Simulation summary

Formula & Case & Method & Remark & Result \\
\hline
tetragonal-phase ZrO$_2$ (P42/nmc) with substitutional nitrogen on 3.12% of the anion sublattice and 1.56% of oxygen sites left empty as compensating vacancies & stress-free, Zr32O61N2 cell & DFT (LDA) & the same calculation in r2SCAN+rVV10 missed its lab check & average clamped static dielectric constant 38.6; smallest principal static relative permittivity, strain-clamped 21.8; intermediate principal clamped static permittivity ε^S 45.3; highest principal component of the static clamped-strain permittivity 48.6 \\
polar orthorhombic (Pca21) Hf$_{0.5}$Zr$_{0.5}$O$_2$ with Ce on 18.8% of the cation sites & stress-free, one quasi-random Hf13Zr13Ce6O64 cell & DFT-PBEsol & - & average clamped static dielectric constant 29.1; ε$_{aa}$(0) at fixed strain, a being the long axis 24.5; static dielectric constant along b at fixed strain 29.9; clamped static relative permittivity along the polar axis c 33.0 \\
tetragonal (P42/nmc) HfO2 with Ti on 6.25% of the cation sites & clamped to the polar phase's (001) plane at -3% biaxial strain, in its own lowest orientation, one quasi-random Hf30Ti2O64 cell & DFT (LDA) & the same calculation in r2SCAN+rVV10 missed its lab check; the tetragonal cell is distorted, and is tetragonal only on average & average clamped static dielectric constant 32.3; static ε$_{33}$^S/ε$_0$ (axis 3 along both the film normal and the fourfold axis) 18.5; smallest principal static relative permittivity, strain-clamped 18.5; intermediate principal clamped static permittivity ε^S 35.1; highest principal component of the static clamped-strain permittivity 43.3 \\
P42/nmc-phase HfO$_2$ whose cation sites are 9.38% Ca and whose O sites are 4.69% vacant, the vacancies compensating the dopant & stress-free, one quasi-random Hf29Ca3O61 cell & hybrid DFT (HSE06) & the same calculation in r2SCAN+rVV10 missed its lab check; the tetragonal cell is distorted, and is tetragonal only on average; the cell is held, and may deform if free; nearer to cubic than to tetragonal & average clamped static dielectric constant 23.4; smallest principal static relative permittivity, strain-clamped 19.9; intermediate principal clamped static permittivity ε^S 23.8; highest principal component of the static clamped-strain permittivity 26.5 \\
monoclinic (P21/c) Hf0.5Zr0.5O2 with La on 12.5% of the cation sites and compensating vacancies on 3.12% of the O sites & stress-free, one quasi-random Hf14Zr14La4O62 cell & DFT (r2SCAN) & - & average clamped static dielectric constant 20.2; smallest principal static relative permittivity, strain-clamped 17.4; intermediate principal clamped static permittivity ε^S 20.7; highest principal component of the static clamped-strain permittivity 22.5 \\
tetragonal P42/nmc phase of Hf$_{0.5}$Zr$_{0.5}$O$_2$ with La (6.25% of cation sites) and Ce (3.12% of cation sites), charge-balanced by vacancies on 1.56% of the O sublattice & stress-free, one quasi-random Zr15Hf14La2CeO63 cell & r2SCAN+rVV10 & this method missed its lab check & average clamped static dielectric constant 42.3; smallest principal static relative permittivity, strain-clamped 23.3; intermediate principal clamped static permittivity ε^S 48.6; highest principal component of the static clamped-strain permittivity 55.0 \\
polar orthorhombic (Pca21) Hf$_{0.5}$Zr$_{0.5}$O$_2$ with Ca on 3.12% of the cation sites and compensating vacancies on 1.56% of the O sites & (001) film at 0% biaxial strain, one quasi-random Zr16Hf15CaO63 cell & DFT (r2SCAN) & not checked against measurements & average clamped static dielectric constant 23.7; static dielectric constant perpendicular to the film plane at constant strain 25.4; ε$_∞$ (mean) 4.81; ε$_{aa}$(0) at fixed strain, a being the long axis 20.5; static dielectric constant along b at fixed strain 25.2; clamped static relative permittivity along the polar axis c 25.4 \\
P42/nmc tetragonal modification of Hf$_{0.5}$Zr$_{0.5}$O$_2$ & stress-free, one quasi-random Hf16Zr16O64 cell & r2SCAN+rVV10 & this method missed its lab check; functionals disagree widely & average clamped static dielectric constant 60.2; smallest principal static relative permittivity, strain-clamped 17.6; intermediate principal clamped static permittivity ε^S 81.0; highest principal component of the static clamped-strain permittivity 81.8 \\